Simulation summary

crystal & case & theory & remark & activation barrier from the separately adsorbed reactants [eV] \\
\hline
the reaction H2* + Br* → HBr* + H* on Hf/N-terminated HfN(100) & - & rev-vdW-DF2 & this method missed its lab check; a lower path, on which other bonds change too, may exist; freeing the products takes more than this barrier; the path's real top is probably higher; probably too high; only an estimate, as no saddle converged; a reactant or product has no intact minimum & 1.92 \\
the reaction Si3H8* + F* → SiH3SiH2SiH2* + HF* on Si/Ti-terminated C54-TiSi2(131) (axes a < b < c) & - & RPBE//rev-vdW-DF2 & only an estimate, as no saddle converged; further bonds break past the saddle & 1.91 \\
conversion of adsorbed RuCl4 and adsorbed AlCl2 into adsorbed AlCl3 and adsorbed RuCl3 on Al/Ru-terminated RuAl(110) & - & r2SCAN+rVV10//rev-vdW-DF2 & the same calculation in rev-vdW-DF2 missed its lab check; the energy of spin polarization is rev-vdW-DF2's; close to its periodic image, so may depend on the cell's size; the saddle is only one stage's, and another may be higher; DFT didn't follow the whole path; the slab's lower magnetic state isn't used & 0.85 \\
reaction NH3* + Br* → NH2* + HBr* on Si-terminated Mo5Si3(110) & - & optB88-vdW//rev-vdW-DF2 & the same calculation in rev-vdW-DF2 missed its lab check & 1.65 \\
the reaction Si3H8* + F* → SiH3SiH2SiH2* + HF* on Si-terminated IrSi(011) (axes b < a < c) precovered with 5.1 F per nm² & 1.57 nm² cell & optB88-vdW//rev-vdW-DF2 & the same calculation in rev-vdW-DF2 missed its lab check on clean surfaces' barriers; an adsorbed state may be short-lived; it may split as it lands; the surface itself rearranges; the layer rearranges into a higher form than its reference, and a lower one may exist; the barrier may be too high, as the path starts above the reactants' lowest state; only an estimate, as no saddle converged; further bonds break past the saddle & 1.54 \\
cyclo[CH(O)CHCH2CH2CHCH]* + O* → cyclo[CH(O)CHCHCH2CHCH]* + OH* on Rh(100) & - & optB88-vdW//rev-vdW-DF2 & the same calculation in rev-vdW-DF2 missed its lab check & 1.39 \\
ZrI4* + AlH2* → AlH2I* + ZrI3* over Al-terminated ZrAl3(110) in the D0_23 structure & - & rev-vdW-DF2 & this method missed its lab check & 0.86 \\
reaction Ru(cymene)(chd)* + O* → Ru(cymene)* + cyclo[CH(O)CH2CH2CHCHCH]* on Ru(10-15) precovered with 5.9 O per nm² & 1.69 nm² cell, chd: 1,3-cyclohexadiene, cymene: p-cymene & r2SCAN+rVV10//rev-vdW-DF2 & the same calculation in rev-vdW-DF2 missed its lab check on clean surfaces' barriers; the layer rearranges into a higher form than its reference, and a lower one may exist; an adsorbate's ring lies on the surface, and has nearly left its metal; an adsorbed state may be short-lived; it may split as it lands; the barrier may be far too high, as the path may not begin at the reactant's lowest pose; the search may have missed a lower arrangement of the layer; a lower path, on which other bonds change too, may exist; an earlier saddle may be higher & 2.64 \\
reaction NH3* + Cl* → NH2* + HCl* on Al/Cu-terminated θ-CuAl2(101) & - & RPBE//rev-vdW-DF2 & - & 1.37 \\
reaction Ir(hfac)(CO)2* + O* → Ir(CF3C(O)CC(CF3)O)(CO)2* + OH* on Ir(111) precovered with 5.0 O per nm² & 1.61 nm² cell, hfac: hexafluoroacetylacetonate & r2SCAN+rVV10//rev-vdW-DF2 & the same calculation in rev-vdW-DF2 missed its lab check on clean surfaces' barriers & 1.85 \\
CH3C(O)CHCHCHCH* + O* → CH2C(O)CHCHCHCH* + OH* on Pt(111) & - & optB88-vdW//rev-vdW-DF2 & the same calculation in rev-vdW-DF2 missed its lab check; the barrier may be too low, as DFT didn't follow the whole path & 1.17 \\
reaction Co(EtCp)2* + O* → Co(EtCp)* + cyclo[C(CH2CH3)(O)CHCHCHCH]* on Co(0001) & - & r2SCAN+rVV10//rev-vdW-DF2 & the same calculation in rev-vdW-DF2 missed its lab check; its magnetic state may differ from rev-vdW-DF2's; the program warned about an electronic state; the path may rise further; only an estimate, as no saddle converged & 1.72 \\
MoHF4* + H* → MoF4* + H2* on Mo(110) & - & r2SCAN+rVV10//rev-vdW-DF2 & the same calculation in rev-vdW-DF2 missed its lab check; only an estimate, as no saddle converged & 0.57 \\
reaction MoBr4* + SiH3* → MoBr3* + SiH3Br* on tetragonal MoSi2(110) with a mixed Mo/Si termination & - & RPBE//rev-vdW-DF2 & - & 0.70 \\
reaction HfCp2Cl2* + SiCl3* → HfCp2Cl* + SiCl4* on Si-terminated HfSi(210) (axes b < c < a) & - & r2SCAN+rVV10//rev-vdW-DF2 & the same calculation in rev-vdW-DF2 missed its lab check; only an estimate, as no saddle converged; further bonds break past the saddle; the top lies below the separated reactants or products & 1.57 \\
the reaction Ni(tmeda)Cl2* + Al(CH3)2* → Ni(tmeda)Cl* + Al(CH3)2Cl* on Al-terminated NiAl(100) & tmeda: tetramethylethylenediamine & rev-vdW-DF2 & this method missed its lab check; the barrier may be far too high, as the path may not begin at the reactant's lowest pose; only an estimate, as no saddle converged & 0.92 \\
Ni(tmeda)Cl2* + AlCl3* → Ni(tmeda)Cl* + AlCl4* on Ni2Al3(10-11) (Al-terminated) & tmeda: tetramethylethylenediamine & RPBE//rev-vdW-DF2 & the path may rise further; a much lower path may exist; only an estimate, as no saddle converged & 1.84 \\
W(110) surface reaction step Al(CH3)3F(s) + WF5(s) → Al(CH3)2F(s) + W(CH3)F5(s), with (s) denoting an adsorbed surface species & - & optB88-vdW//rev-vdW-DF2 & the same calculation in rev-vdW-DF2 missed its lab check; a pose with a barely broken bond is lower; a lower path, on which other bonds change too, may exist; the path's real top is probably higher; a lower minimum lies just before the saddle; only an estimate, as no saddle converged; further bonds break past the saddle & 0.74 \\
the reaction Co(Me-amd)* + H* → Co* + HMe-amd* on Co/Si-terminated CoSi2(110) & HMe-amd: N,N'-dimethylacetamidine, Me-amd: N,N'-dimethylacetamidinate & r2SCAN+rVV10//rev-vdW-DF2 & the same calculation in rev-vdW-DF2 missed its lab check & 1.15 \\